Calculated properties

tetragonal (P42/nmc) ZrO2 co-doped with 6.25 at.% Lu and 6.25 at.% Ta (cation basis), stress-free, one quasi-random Zr28Lu2Ta2O64 cell by r2SCAN+rVV10 -> mass density 6.615 g cm⁻³, effective frequency of the polar phonons 201 1/cm